Simulation summary

Within LDA, cubic BAs (F-43m, No. 216) is found to have a mean electron effective mass of 0.29 electron masses.
A sheet of ZrSSe (+3% biaxial strain in its plane) was studied in GLLB-SC, where its mean electron effective mass equals 0.61 electron masses.
Within PBEsol, SnGe4Si (C2, No. 5) is found to have a mean electron effective mass of 0.07 electron masses.
Na2MoO4 (Cmcm, No. 63) was studied in r2SCAN, where its mean electron effective mass equals 4.33 electron masses.
MgTiS3 (P4mm, No. 99) was studied in LDA+U (remark: doubtful), where its mean electron effective mass equals 0.60 electron masses.
Within PBE, PtP2SnSe6 (C2) (-1% uniaxial strain along [001]) is found to have a mean electron effective mass of 0.54 electron masses.
Within r2SCAN, Al2PAs (P-4m2, No. 115) (remark: doubtful) is found to have a mean electron effective mass of 0.33 electron masses.
BaTiO3 (Amm2, No. 38) (+1% uniaxial deformation along [010]) was studied in PBEsol, where its mean electron effective mass equals 0.73 electron masses. When unstrained BaTiO3 (P4mm) is measured, the electron mass is 6.5 m_e.
Within PBE+D4, SrMgO2 (Pnma, No. 62) is found to have a mean electron effective mass of 0.36 electron masses.
Within r2SCAN, a 2D form of SnSe (biaxial strain ε_∥ = +1%) (remark: doubtful: it relaxed to a cell whose proportions differ from the given one's by over 8%) is found to have a mean electron effective mass of 0.22 electron masses.
Within LDA, ScAlSi2O7 (C2, No. 5) is found to have a mean electron effective mass of 1.54 electron masses.
Within r2SCAN, InYAl2N4 (P-42m, No. 111) is found to have a mean electron effective mass of 0.24 electron masses.
A sheet of GeSnSe4 (+3.2% biaxial strain in its plane) was studied in PBE (remark: doubtful), where its mean electron effective mass equals 0.32 electron masses.
Within LDA, HfZrS4 (P4/nbm, No. 125) is found to have a mean electron effective mass of 0.50 electron masses.
BaSrTi2O6 (Imm2, No. 44) (+3.6% (010) biaxial strain, out-of-plane dimension fixed) was studied in PBE, where its mean electron effective mass equals 1.05 electron masses.
RbNa3O2 (P6/mmm, No. 191) was studied in r²SCAN+D3(BJ) (remark: doubtful: the gap is so narrow that the bands may be inverted), where its mean electron effective mass equals 0.19 electron masses.
orthorhombic ZnSiN2 (+0.5% equibiaxial strain in (001)) was studied in PBEsol+D3, where its mean electron effective mass equals 0.32 electron masses.
W4Se7Te (Cm, No. 8) (+1.2% equibiaxial strain in (100)) was studied in GFN1-xTB (tight binding) (remark: doubtful), where its mean electron effective mass equals 0.57 electron masses.
Al4P2AsSb (Cm) was studied in LDA (remark: doubtful), where its mean electron effective mass equals 0.31 electron masses.
InAlO3 (R32) was studied in PBEsol, where its mean electron effective mass equals 0.26 electron masses.
K2CdH2Br2 (P4/mmm, No. 123) was studied in PBE+D3(BJ), where its mean electron effective mass equals 0.45 electron masses.
Ruddlesden-Popper Sr2ZrO4 (I4/mmm) (+2.4% biaxial strain in the (001) plane) was studied in PBE (remark: doubtful), where its mean electron effective mass equals 0.57 electron masses.
Within r2SCAN, rock-salt SrS (+1% uniaxial deformation along [001]) (remark: doubtful) is found to have a mean electron effective mass of 0.42 electron masses.
Hf3ZrO8 (Pmm2) (+1.6% biaxial strain in the (100) plane) was studied in PBE, where its mean electron effective mass equals 1.28 electron masses.
Sr2HfTiO6 (P4/mmm, No. 123) was studied in PBEsol, where its mean electron effective mass equals 0.63 electron masses.
Al5InN6 (P31m) was studied in RPBE, where its mean electron effective mass equals 0.28 electron masses.
Within PBE, ZnGeTi2O6 (R3, No. 146) (-3% equibiaxial strain in (0001)) is found to have a mean electron effective mass of 1.50 electron masses.
Within PBE, goethite (HFeO2) (+1.5% strain along the [100] axis, no transverse cell relaxation) is found to have a mean electron effective mass of 2.54 electron masses.
Within LDA, CuAu-ordered GaAlAs2 (P-4m2, No. 115) (-0.5% equibiaxial strain in (001)) is found to have a mean electron effective mass of 0.14 electron masses.
Within AM05, Sr2CaTi3O9 (P4/mmm) (at 4.5 GPa) is found to have a mean electron effective mass of 0.51 electron masses.
MgZnTe2 (P3m1) (+2.4% biaxial strain in the (0001) plane, other dimensions held) was studied in PBEsol, where its mean electron effective mass equals 0.11 electron masses.
Within PBEsol, a 2D form of Mo2SeS3 (uniaxial strain of +1.2% parallel to the shortest primitive vector) is found to have a mean electron effective mass of 0.48 electron masses.